| Formula | Symmetry | Functional | Average DOS within approximately ±0.4 eV of the Fermi level [states/eV per atom] |
|---|---|---|---|
| Ti$_{4}$CN | P2/c | LAK | 0.500 |